Simulation summary

With r²SCAN+rVV10 on rescaled PBEsol geometries, we obtain for adsorbed F* on the (111) facet of Cu (space group Fm-3m) (unreconstructed vicinal (332), close-packed B-type steps (triangular microfacet), terrace width 11.7 Å, one F per 7.6 Å of step length, F at a step site bound to 2 step-edge Cu) (remark: not checked against measurements) an E − E(most stable terrace site) of -0.28 eV.